| compound | symmetry | theory | me* [m_0] |
|---|---|---|---|
| C12H11IN2O | P-1 | r2SCAN+rVV10 | 8.00 |
| Na2LiAlAs2 | Ibam | DFT-r2SCAN | 0.50 |